First-principles data

Na2O (space group P-62m, No. 189) | DFT (r2SCAN) | magnetic moment: 0.00 μB/atom
VReO6 (space group P1, No. 1) | hybrid DFT (HSE06) | calculated least direct gap: 2.16 eV